At the r2SCAN+rVV10 level, LaAsO3 (space group Pm-3m) shows a total magnetic moment per atom of 0.0 Bohr magnetons per atom.